Calculated properties

N2 on Ru(0001) with 7.9 preadsorbed CO per nm², lateral cell area: 1.02 nm² by rev-vdW-DF2 -> shortest adsorbate-to-substrate N–Ru bond distance 2.02 angstrom, N–N bond length in the adsorbate 1.11 angstrom